Computed values

When a substitutional Hf impurity at the La site in LaB₄C₂ (space group Amm2, No. 38) (1/4 substitution) is calculated with TPSS (remark: doubtful: it includes the strain energy of another functional's geometry), the substitutional energy is 2.62 eV.